surface step TaBr₅* + AlH₂* → TaBr₄* + AlH₂Br* on the aluminum-terminated (110) face of Al₃Ta
functional: harmonic transition-state theory on optB88-vdW//rev-vdW-DF2
remark: the same calculation in rev-vdW-DF2 missed its lab check on barriers; only an estimate, as no saddle converged
common logarithm of the rate constant of the forward reaction in s⁻¹ per site, at 200 °C and unit coverages: 12.8
common logarithm of the rate constant of the forward reaction in s⁻¹ per site, at 300 °C and unit coverages: 12.7
common logarithm of the rate constant of the forward reaction in s⁻¹ per site, at 400 °C and unit coverages: 12.7
log10 of the backward rate constant in site⁻¹ s⁻¹ at 300 °C and unit coverages: -1.1

dissociation of adsorbed CpH into adsorbed Cp and H on the Al-terminated RuAl(100) surface
functional: harmonic transition-state theory on r2SCAN+rVV10//rev-vdW-DF2
remark: the same calculation in rev-vdW-DF2 missed its lab check on barriers
log10 of the forward rate constant in s⁻¹ at 200 °C: 5.1
log10 of the forward rate constant in s⁻¹ at 300 °C: 6.6
log10 of the forward rate constant in s⁻¹ at 400 °C: 7.7
log10 of the backward rate constant in site⁻¹ s⁻¹ at 300 °C and unit coverages: 5.1
log10 of the reaction probability per gas-surface collision at 300 °C: -0.1

elementary step Rh(CH₂CHCH₂)* + * → Rh* + CH₂CHCH₂* on Rh(111)
functional: harmonic transition-state theory on r2SCAN+rVV10//rev-vdW-DF2
remark: the same calculation in rev-vdW-DF2 missed its lab check on barriers; the slab's lower magnetic state isn't used
log10 of the forward rate constant in s⁻¹ at 200 °C: 9.0
log10 of the forward rate constant in s⁻¹ at 300 °C: 9.5
log10 of the forward rate constant in s⁻¹ at 400 °C: 9.8
log10 of the backward rate constant in site⁻¹ s⁻¹ at 300 °C and unit coverages: 10.5

Al–CH₃ bond cleavage in Al(Me-amd)(CH₃)* to give Al(Me-amd)* and CH₃* on the Al/Rh-terminated (110) surface of RhAl, Me-amd: N,N'-dimethylacetamidinate
functional: harmonic transition-state theory on r2SCAN+rVV10//rev-vdW-DF2
remark: the same calculation in rev-vdW-DF2 missed its lab check on barriers
log10 of the forward rate constant in s⁻¹ at 200 °C: 6.7
log10 of the forward rate constant in s⁻¹ at 300 °C: 7.9
log10 of the forward rate constant in s⁻¹ at 400 °C: 8.7
log10 of the backward rate constant in site⁻¹ s⁻¹ at 300 °C and unit coverages: 6.2

the reaction CHCHCHCHCCHC* → CHCCHCHCCHC* + H* on Ru(10-11)
functional: harmonic transition-state theory on RPBE//rev-vdW-DF2
remark: close to its periodic image, so may depend on the cell's size
log10 of the forward rate constant in s⁻¹ at 200 °C: 9.8
log10 of the forward rate constant in s⁻¹ at 300 °C: 10.3
log10 of the forward rate constant in s⁻¹ at 400 °C: 10.7
log10 of the backward rate constant in site⁻¹ s⁻¹ at 300 °C and unit coverages: 5.6

the reaction HCl* + O* → OH* + Cl* on Cu(111)
functional: harmonic transition-state theory on optB88-vdW//rev-vdW-DF2
remark: the same calculation in rev-vdW-DF2 missed its lab check on barriers
common logarithm of the rate constant of the forward reaction in s⁻¹ per site, at 200 °C and unit coverages: 12.3
common logarithm of the rate constant of the forward reaction in s⁻¹ per site, at 300 °C and unit coverages: 12.3
common logarithm of the rate constant of the forward reaction in s⁻¹ per site, at 400 °C and unit coverages: 12.3
log10 of the backward rate constant in site⁻¹ s⁻¹ at 300 °C and unit coverages: 0.2

SiOCH₃* → CH₃O* + Si* step on the Si-terminated NbSi₂(10-12) slab
functional: harmonic transition-state theory on r2SCAN+rVV10//rev-vdW-DF2
remark: the same calculation in rev-vdW-DF2 missed its lab check on barriers
log10 of the forward rate constant in s⁻¹ at 200 °C: 0.0
log10 of the forward rate constant in s⁻¹ at 300 °C: 2.0
log10 of the forward rate constant in s⁻¹ at 400 °C: 3.5
log10 of the backward rate constant in site⁻¹ s⁻¹ at 300 °C and unit coverages: 1.9

loss of one O atom from adsorbed WOCl₂ to the surface, forming WCl₂* and O*, on Si-terminated WSi₂(112) in the tetragonal phase
functional: harmonic transition-state theory on RPBE//rev-vdW-DF2
log10 of the forward rate constant in s⁻¹ at 200 °C: 6.3
log10 of the forward rate constant in s⁻¹ at 300 °C: 7.4
log10 of the forward rate constant in s⁻¹ at 400 °C: 8.2